{"formula": "diarsenic triselenide (As2Se3)", "sg": "C2/m", "case": "interstitial Cr (Cr_i)", "xc": "r2SCAN+rVV10 with HSE06 band edges", "remark": "a lower state may be missing; this method missed its lab check on levels", "ZPL energy for electron capture by the +3 charge state [eV]": 0.69, "relaxation energy for electron capture in charge state +3 [eV]": 0.13, "avg. phonon energy (e⁻ capture at q = +3) [meV]": 18, "lower-bound Huang-Rhys factor for capture of an electron by the defect with charge +3": 7.2, "classical CC-diagram barrier to nonradiative electron trapping by a defect of charge +3 [eV]": 0.60, "free-to-bound emission linewidth at 300 K (electron capture in charge state +3) [eV]": 0.20}
{"formula": "(100) face of face-centered cubic iridium with 0.25 monolayer of iridium adsorbed at random lattice positions", "case": "mean of 2 samples, 118 Å² surface cell", "xc": "r2SCAN", "remark": "not checked against measurements", "share of surface-reflected electrons that conserve k∥": 0.41, "R_inter (fraction of electrons reflected into another band)": 0.41}
{"formula": "amorphous InGaO_x (In/Ga = 1/1)", "case": "O atom (bonded to 3 In and 1 Ga; 3.14 Å from the defect) at an O vacancy (charge +2; the missing O was bonded to 2 In and 1 Ga; nearest metals In at 2.2 Å, In at 2.2 Å, Ga at 2.3 Å, Ga at 3.5 Å and Ga at 3.5 Å)", "xc": "LAK on r2SCAN geometries", "remark": "such values missed their lab check; a learned potential made the glass", "NQCC C_Q for ¹⁷O [MHz]": 3.13}
{"formula": "N on O's site in amorphous In2O3", "case": "at an O site originally bonded to In at 2.15 Å, In at 2.17 Å, In at 2.20 Å, In at 2.33 Å, Fermi level at the conduction band minimum, against ½N2 and ½O2", "xc": "HISS", "remark": "a learned potential made the glass; not checked against measurements, and a related check on crystals missed; one site in one model", "defect formation energy E^f[X^q] for q = +1 [eV]": 5.89, "defect formation energy E^f[X^q] for q = -1 [eV]": 3.83}